Computed values

We ran B2GP-PLYP-D3(BJ)//ωB97X-D3(BJ) on the dissociation of NCl2Br into NCl2 and Br in the gas phase (remark: not checked against measurements) and found that its bond dissociation energy at 0 K is 1.00 eV.
We ran r2SCAN-D4//ωB97X-D3(BJ) on the gas-phase dissociation Te(SMe)2 → Te(SMe) + SMe (remark: not checked against measurements) and found that its bond dissociation energy at 0 K is 2.03 eV.